Relaxed structures from a DFT study of the P vacancy at the P core of the 30° Shockley partial in InP (F-43m)

They can include metastable forms and reference structures, such as a clean host or a free molecule. Learned potentials proposed many of the starting structures, and made any amorphous part.

The defect in the dipole's cell (In288P287, net moment 1 μB), relaxed in r2SCAN:
575
Lattice="22.3452 -20.4671 0.9988 21.172 20.4671 -0.9253 0 0 16.707" pbc="T T T"
P 13.009 9.791 -0.408
In 27.551 7.227 -0.253
In 15.436 10.634 -0.274
In 29.912 10.663 -0.336
P 17.888 6.38 -0.23
P 25.145 6.376 -0.194
In 20.309 7.221 -0.193
P 20.282 9.777 -0.204
P 27.518 9.785 -0.25
In 22.696 10.625 -0.197
P 15.467 13.194 -0.246
P 22.698 13.18 -0.152
In 17.891 14.044 -0.166
In 25.104 14.03 -0.184
In 25.217 3.819 -0.137
P 17.965 16.602 -0.068
P 25.118 16.582 -0.092
In 20.389 17.47 -0.043
P 13.339 -0.469 0.069
In 27.995 -2.981 0.23
In 13.504 -3.025 0.251
P 32.975 -3.741 0.368
In 11.145 -6.439 0.456
In 32.949 -6.321 0.483
P 11.133 -3.891 0.459
P 8.74 -7.259 0.637
In 6.325 -2.999 0.805
In 35.416 -2.925 0.854
P 6.406 -0.458 1.024
In 4.075 0.458 1.004
P 42.968 -0.439 1.116
In 40.572 0.425 1.179
P 35.623 -0.393 1.288
P 4.429 2.991 1.264
In 6.904 3.761 1.339
P 6.94 6.338 1.428
In 35.926 3.892 1.522
P 35.968 6.445 1.559
In 9.364 7.196 1.615
P 9.729 -0.532 1.687
P 11.887 2.935 1.741
P 33.522 3.13 1.692
In 31.146 7.296 1.705
P 31.128 9.845 1.735
In 11.795 10.672 1.663
P 14.244 6.384 1.763
P 28.763 6.391 1.829
In 16.668 7.229 1.85
P 16.654 9.787 1.824
In 26.309 10.623 1.847
P 19.17 2.972 1.944
In 14.293 3.827 1.851
In 28.826 3.829 1.888
P 21.52 6.37 1.902
In 23.933 7.218 1.894
P 23.901 9.774 1.888
In 19.074 10.633 1.883
P 19.091 13.191 1.926
P 26.299 13.177 1.891
In 21.506 14.045 1.945
P 31.264 -0.452 1.977
P 26.426 2.969 1.954
In 21.588 3.815 1.962
P 21.561 16.603 2.045
In 23.97 17.473 2.022
P 16.878 -0.428 2.123
P 24.17 -0.445 2.097
In 12.028 0.396 2.103
In 19.296 0.421 2.096
In 26.572 0.414 2.065
P 21.925 -3.84 2.247
P 19.535 -17.482 2.305
In 21.943 -16.622 2.261
P 22.01 -14.063 2.341
In 24.428 -13.217 2.348
P 19.582 -7.238 2.345
In 21.995 -6.396 2.331
In 17.073 -2.98 2.268
In 24.34 -2.997 2.26
In 33.509 0.662 2.336
In 17.201 -13.191 2.4
P 24.449 -10.657 2.372
P 17.201 -10.636 2.421
In 19.611 -9.794 2.373
In 26.872 -9.819 2.418
P 26.859 -7.258 2.381
In 14.738 -6.386 2.427
P 14.674 -3.828 2.368
P 29.232 -3.841 2.351
In 31.652 -2.95 2.392
In 12.36 -9.773 2.55
In 29.28 -6.399 2.457
In 9.875 -2.949 2.493
P 31.73 -10.694 2.56
P 12.328 -7.211 2.571
P 34.163 -7.219 2.599
In 7.526 -6.438 2.74
In 36.598 -6.397 2.83
P 7.537 -3.899 2.825
P 36.659 -3.837 2.924
In 39.106 -3.006 3.027
In 7.805 0.411 3.045
P 2.98 -0.435 3.125
In 0.59 0.434 3.179
P 39.374 -0.457 3.25
In 36.983 0.378 3.358
P 8.112 2.938 3.467
P 37.099 2.964 3.575
P 10.583 6.316 3.733
In 34.769 7.286 3.659
In 10.569 3.733 3.762
In 32.38 3.99 3.807
P 32.344 6.52 3.797
In 12.998 7.218 3.832
P 13.006 9.791 3.772
In 29.923 10.656 3.84
P 17.886 6.374 3.949
In 27.554 7.234 3.92
P 27.522 9.789 3.925
In 15.431 10.64 3.902
P 15.455 13.203 3.932
P 15.523 2.972 3.965
P 30.035 2.969 3.963
In 17.949 3.817 4.022
In 25.214 3.818 4.034
P 25.149 6.375 3.979
In 20.306 7.22 3.986
P 20.284 9.778 3.972
In 22.698 10.629 3.98
P 22.708 13.188 4.024
In 17.881 14.044 4.017
In 25.115 14.045 3.992
In 30.122 0.389 4.104
P 22.809 2.965 4.056
P 17.942 16.602 4.124
P 25.165 16.605 4.087
In 20.362 17.467 4.143
P 27.731 -0.454 4.19
P 20.555 -0.44 4.168
In 15.616 0.423 4.192
In 22.956 0.412 4.169
P 23.138 -17.475 4.348
P 18.303 -3.838 4.347
In 20.708 -2.991 4.325
P 13.177 -0.427 4.29
In 18.32 -16.628 4.402
In 25.562 -16.616 4.353
P 25.636 -14.059 4.442
In 20.8 -13.212 4.434
P 23.209 -7.248 4.427
In 18.371 -6.393 4.431
P 25.564 -3.853 4.368
In 13.44 -2.973 4.444
In 27.983 -2.996 4.413
P 18.391 -14.065 4.475
In 28.067 -13.231 4.502
P 20.815 -10.651 4.459
P 28.098 -10.664 4.517
In 15.997 -9.794 4.516
In 23.231 -9.806 4.456
P 15.966 -7.241 4.494
In 25.63 -6.409 4.457
P 32.991 -3.727 4.542
P 13.59 -10.632 4.603
In 30.521 -9.799 4.627
P 30.535 -7.225 4.565
In 11.097 -6.333 4.655
In 32.954 -6.311 4.658
P 11.023 -3.746 4.655
P 8.729 -7.261 4.812
In 6.404 -3.015 4.948
In 35.458 -2.965 5.025
P 6.652 -0.457 5.146
In 33.596 0.657 5.135
In 4.242 0.435 5.194
P 42.889 -0.441 5.315
In 40.498 0.429 5.386
P 4.431 2.99 5.442
P 35.844 -0.466 5.492
In 6.864 3.839 5.519
P 6.929 6.395 5.612
In 35.952 3.903 5.679
P 35.974 6.454 5.736
In 9.363 7.215 5.789
In 11.796 10.68 5.839
P 11.835 2.892 5.922
P 33.565 3.109 5.865
P 14.229 6.363 5.941
In 31.138 7.296 5.905
P 31.127 9.839 5.918
In 14.267 3.799 6.024
In 28.813 3.829 6.03
P 28.755 6.389 6.002
In 16.657 7.219 6.023
P 16.649 9.779 5.997
In 26.309 10.618 6.023
P 19.191 2.974 6.117
P 26.415 2.967 6.127
In 21.603 3.819 6.138
P 21.527 6.374 6.077
In 23.939 7.218 6.068
P 23.901 9.774 6.064
In 19.071 10.627 6.058
P 19.092 13.185 6.099
P 26.295 13.172 6.071
In 21.506 14.043 6.118
P 16.956 -0.437 6.227
P 31.468 -0.38 6.18
In 19.352 0.423 6.238
P 21.565 16.601 6.213
In 23.973 17.476 6.186
P 24.14 -0.452 6.28
In 26.532 0.412 6.261
In 21.927 -16.617 6.44
P 21.92 -3.843 6.426
In 17.09 -2.988 6.423
In 24.335 -3.002 6.44
P 19.516 -17.478 6.483
P 22.005 -14.058 6.519
In 24.421 -13.204 6.529
P 24.449 -10.646 6.55
P 19.579 -7.239 6.524
In 21.993 -6.399 6.51
P 14.699 -3.857 6.489
P 29.258 -3.817 6.525
In 12.082 0.394 6.499
In 17.208 -13.189 6.575
P 17.202 -10.634 6.601
In 19.612 -9.795 6.552
In 26.875 -9.808 6.597
P 26.869 -7.245 6.558
In 14.751 -6.411 6.582
In 29.291 -6.38 6.633
In 31.681 -2.905 6.568
P 31.73 -10.679 6.737
In 12.371 -9.819 6.694
P 12.351 -7.27 6.675
P 34.162 -7.213 6.777
In 7.523 -6.454 6.92
In 9.916 -3.094 6.894
In 36.596 -6.397 7.021
P 7.523 -3.91 7.027
P 36.648 -3.84 7.133
In 39.087 -2.988 7.219
P 2.989 -0.431 7.253
In 0.599 0.436 7.316
In 7.656 0.45 7.327
P 39.32 -0.436 7.481
In 36.925 0.459 7.614
P 8.083 2.969 7.621
P 9.922 -0.625 7.735
P 37.1 3.017 7.766
In 34.759 7.284 7.841
In 10.556 3.749 7.937
P 10.576 6.327 7.906
P 13.007 9.795 7.947
In 32.363 3.904 7.957
P 32.351 6.459 7.967
In 12.996 7.223 8.005
In 29.908 10.639 8.019
P 15.559 2.979 8.127
P 29.996 3 8.13
P 17.897 6.39 8.122
In 27.549 7.217 8.101
P 20.285 9.783 8.149
P 27.513 9.773 8.103
In 15.436 10.636 8.079
P 15.468 13.197 8.109
In 30.172 0.452 8.209
P 22.812 2.964 8.238
In 17.972 3.839 8.188
In 25.219 3.816 8.216
P 25.143 6.372 8.159
In 20.316 7.228 8.16
In 22.699 10.629 8.156
P 22.699 13.185 8.202
In 17.892 14.046 8.191
In 25.105 14.035 8.169
P 27.776 -0.437 8.337
In 15.859 0.444 8.336
P 17.966 16.604 8.29
P 25.129 16.589 8.262
In 20.39 17.472 8.321
P 13.526 -0.489 8.41
P 20.54 -0.436 8.358
In 22.943 0.41 8.359
P 23.133 -17.474 8.52
In 25.553 -16.612 8.527
P 18.295 -3.837 8.523
P 25.573 -3.846 8.543
In 20.702 -2.989 8.502
In 18.334 -16.617 8.591
P 25.632 -14.056 8.617
In 20.805 -13.208 8.618
P 20.82 -10.648 8.638
In 23.236 -9.804 8.639
P 23.214 -7.245 8.605
In 18.364 -6.394 8.609
In 25.636 -6.405 8.636
In 13.546 -3.042 8.605
In 27.993 -2.982 8.583
P 18.395 -14.056 8.657
In 28.059 -13.217 8.696
P 28.093 -10.654 8.702
In 15.985 -9.8 8.695
P 15.956 -7.243 8.673
P 30.53 -7.225 8.744
P 32.975 -3.737 8.722
P 13.572 -10.625 8.792
In 30.519 -9.798 8.807
In 11.174 -6.571 8.82
In 32.949 -6.316 8.837
P 11.227 -4.056 8.811
P 8.738 -7.287 8.985
In 6.346 -3.012 9.124
In 35.416 -2.922 9.208
P 6.405 -0.454 9.336
In 4.07 0.462 9.402
P 42.975 -0.439 9.501
In 40.578 0.426 9.547
P 35.621 -0.39 9.641
P 4.41 3 9.621
In 6.861 3.825 9.702
P 6.926 6.382 9.798
In 35.926 3.893 9.878
P 35.966 6.447 9.917
P 9.99 -0.64 9.979
P 33.521 3.131 10.047
In 9.36 7.208 9.97
In 11.795 10.677 10.016
P 11.902 2.934 10.055
P 14.25 6.39 10.11
In 31.144 7.289 10.062
P 31.128 9.837 10.093
In 14.312 3.835 10.181
In 28.825 3.825 10.243
P 28.761 6.387 10.185
In 16.674 7.235 10.2
In 23.939 7.224 10.248
P 16.657 9.792 10.177
P 23.906 9.78 10.241
In 19.079 10.638 10.237
In 26.314 10.627 10.198
P 26.309 13.183 10.24
P 31.261 -0.451 10.331
P 19.188 2.977 10.296
P 26.425 2.968 10.309
In 21.601 3.824 10.316
P 21.527 6.378 10.255
P 19.097 13.195 10.281
In 21.513 14.049 10.302
In 12.26 0.421 10.397
In 26.57 0.413 10.42
P 21.576 16.607 10.402
In 23.989 17.477 10.38
P 16.977 -0.436 10.469
P 24.167 -0.445 10.453
In 19.369 0.428 10.454
In 21.942 -16.621 10.627
P 21.924 -3.838 10.601
In 17.113 -2.99 10.619
In 24.34 -2.997 10.614
P 19.533 -17.48 10.664
P 22.01 -14.062 10.702
In 24.428 -13.217 10.717
P 24.448 -10.657 10.733
In 19.609 -9.794 10.727
P 26.857 -7.258 10.741
P 19.581 -7.237 10.699
In 21.994 -6.395 10.685
P 14.724 -3.865 10.708
P 29.229 -3.84 10.706
In 31.649 -2.949 10.746
In 33.506 0.663 10.689
In 17.2 -13.191 10.754
P 17.199 -10.636 10.776
In 26.871 -9.82 10.789
In 14.759 -6.419 10.775
In 29.277 -6.397 10.813
In 9.969 -3.109 10.79
P 31.729 -10.684 10.916
In 12.374 -9.82 10.916
P 12.359 -7.269 10.944
P 34.163 -7.216 10.953
In 7.536 -6.434 11.08
In 36.598 -6.395 11.185
P 7.571 -3.887 11.154
P 36.657 -3.836 11.279
In 7.863 0.386 11.265
In 39.104 -3.006 11.383
P 3.029 -0.438 11.534
P 39.368 -0.457 11.608
In 0.626 0.431 11.56
In 36.978 0.379 11.714
P 8.148 2.906 11.76
P 37.098 2.965 11.931
In 34.771 7.281 12.024
In 10.59 3.729 12.078
P 10.589 6.31 12.078
P 13.007 9.789 12.124
In 32.379 3.99 12.163
P 32.344 6.52 12.154
In 13.002 7.217 12.179
In 29.924 10.667 12.194
P 15.536 2.977 12.306
P 30.034 2.969 12.319
P 17.893 6.381 12.3
P 25.152 6.38 12.334
In 20.314 7.227 12.339
In 27.557 7.24 12.275
P 20.292 9.785 12.326
P 27.525 9.797 12.279
In 15.432 10.64 12.256
In 22.707 10.638 12.334
P 15.456 13.202 12.286
In 25.135 14.058 12.344
P 22.813 2.969 12.413
In 17.964 3.827 12.37
In 25.217 3.823 12.39
P 22.724 13.197 12.378
In 17.882 14.044 12.371
P 25.209 16.618 12.434
P 27.727 -0.453 12.546
P 20.569 -0.436 12.549
In 15.741 0.436 12.52
In 22.968 0.417 12.535
In 30.118 0.389 12.458
P 17.946 16.601 12.477
In 20.367 17.464 12.496
P 13.326 -0.471 12.55
P 23.148 -17.476 12.711
In 25.575 -16.629 12.73
P 25.561 -3.85 12.724
P 18.315 -3.839 12.713
In 20.718 -2.988 12.685
In 18.319 -16.626 12.76
P 18.388 -14.062 12.832
P 25.64 -14.07 12.809
In 20.797 -13.21 12.792
P 20.812 -10.649 12.816
In 23.228 -9.804 12.814
P 23.207 -7.245 12.783
In 18.377 -6.395 12.791
In 25.628 -6.407 12.815
In 13.5 -3.023 12.775
In 27.981 -2.996 12.769
In 28.074 -13.25 12.899
P 28.1 -10.678 12.888
In 15.999 -9.797 12.877
P 15.972 -7.244 12.86
P 30.532 -7.228 12.921
P 32.988 -3.729 12.896
P 13.595 -10.639 12.982
In 30.519 -9.802 12.987
In 11.118 -6.368 13.009
In 32.951 -6.313 13.013
P 11.078 -3.77 12.984
P 8.733 -7.243 13.165
In 6.45 -2.979 13.284
In 35.455 -2.967 13.379
P 6.901 -0.457 13.536
In 33.591 0.656 13.488
In 4.409 0.4 13.578
P 42.887 -0.445 13.668
In 40.497 0.43 13.739
P 35.837 -0.468 13.846
P 4.484 2.961 13.799
In 6.947 3.712 13.899
In 35.951 3.901 14.037
P 6.96 6.301 13.98
P 35.975 6.452 14.099
In 9.368 7.194 14.143
P 33.564 3.108 14.22
In 11.794 10.672 14.192
P 11.825 2.883 14.262
P 14.226 6.356 14.29
In 31.139 7.305 14.26
P 31.127 9.851 14.273
In 14.282 3.793 14.372
In 28.814 3.834 14.385
P 21.53 6.378 14.432
P 28.757 6.395 14.357
In 16.658 7.214 14.376
In 23.943 7.227 14.422
P 16.648 9.775 14.351
P 23.912 9.785 14.419
In 19.071 10.625 14.412
In 26.321 10.639 14.377
P 26.32 13.2 14.425
P 31.466 -0.381 14.533
P 19.186 2.977 14.474
P 26.417 2.97 14.483
In 21.602 3.822 14.493
P 19.095 13.184 14.451
In 21.51 14.042 14.47
In 23.988 17.471 14.529
P 16.941 -0.433 14.619
P 24.142 -0.448 14.647
In 19.346 0.426 14.614
In 26.534 0.415 14.621
P 21.577 16.6 14.561
In 12.246 0.4 14.657
P 19.519 -17.478 14.838
In 21.931 -16.618 14.798
P 21.921 -3.84 14.79
In 17.098 -2.987 14.786
In 24.335 -2.998 14.798
P 22.004 -14.059 14.874
In 17.206 -13.186 14.933
In 24.42 -13.207 14.887
P 24.449 -10.648 14.905
In 19.611 -9.792 14.909
P 19.579 -7.236 14.886
P 26.868 -7.248 14.914
In 14.756 -6.405 14.945
In 21.993 -6.396 14.868
P 14.702 -3.849 14.866
P 29.257 -3.819 14.879
In 31.679 -2.906 14.922
P 17.201 -10.631 14.963
In 26.875 -9.811 14.958
In 29.29 -6.382 14.988
P 31.731 -10.697 15.089
In 12.368 -9.797 15.065
P 12.348 -7.241 15.059
P 34.16 -7.22 15.13
In 9.926 -2.948 15.146
In 7.55 -6.405 15.28
In 36.594 -6.4 15.374
P 7.55 -3.84 15.393
P 36.646 -3.843 15.485
In 39.085 -2.991 15.57
P 3.014 -0.438 15.567
In 0.62 0.436 15.648
P 39.312 -0.439 15.827
In 8.079 0.195 15.928
In 36.919 0.457 15.966
P 8.198 2.813 16.007
P 37.1 3.013 16.119
In 34.758 7.293 16.198
In 10.594 3.743 16.33
In 32.364 3.907 16.31
P 10.59 6.318 16.257
P 32.352 6.463 16.319
In 13.003 7.22 16.363
P 15.531 2.974 16.49
P 29.998 3.003 16.483
In 17.955 3.826 16.543
In 30.175 0.454 16.564
P 22.809 2.966 16.593
P 20.524 -0.435 16.731
P 27.781 -0.436 16.692
In 15.737 0.43 16.689
In 22.932 0.412 16.721
P 23.153 -17.476 16.869
In 18.332 -16.618 16.943
In 25.582 -16.626 16.873
P 18.286 -3.83 16.893
P 25.576 -3.844 16.898
In 20.696 -2.987 16.863
P 18.394 -14.057 17.01
P 25.642 -14.067 16.964
In 28.078 -13.25 17.039
In 20.802 -13.207 16.97
P 28.099 -10.68 17.05
P 20.82 -10.648 16.992
In 23.234 -9.802 16.99
P 15.951 -7.23 17.041
P 23.216 -7.244 16.959
In 18.36 -6.388 16.969
In 25.636 -6.401 16.988
In 15.983 -9.788 17.054
P 30.53 -7.234 17.096
P 13.57 -10.613 17.154
In 30.52 -9.809 17.158
